First-principles data

Q: What does DFT (r2SCAN) give for the three-layer twin on (111) in InP (No. 216) (both faces together)?
A: The normal displacement across the fault (positive for expansion) is 0.016 Å and the fault-induced potential step ΔV (electron potential energy), crossing towards the cation face is 0.030 eV.

Q: What does DFT (r2SCAN) give for the antiphase boundary on (110) in ZnTe (F-43m) (after sliding sideways from the ideal structure)?
A: The normal displacement across the fault (positive for expansion) is 0.132 Å.